{"compound": "ordered Hg0.2Cd0.8S", "space_group": "No. 160", "method": "r2SCAN+rVV10", "bulk modulus B_0 [GPa]": 63}
{"compound": "Y2RhAuAl4", "space_group": "No. 38", "method": "r²SCAN", "bulk modulus B_0 [GPa]": 98}